First-principles data

- free-standing (110) slab of nonpolar orthorhombic (Pbcn) HfO2 with 4 cation layers, top and bottom surfaces each with 2 H2O added per 39 Å², Miller indices of the 4.9 × 5.7 × 5.2 Å cell: PBEsol on r²SCAN+rVV10 geometries (remark: not checked against measurements) energy relative to the bulk monoclinic (P21/c) phase and free H2O at 0 K 112.2 meV per cation, energy of the crystal that it was cut from relative to the bulk monoclinic (P21/c) phase 133.1 meV per cation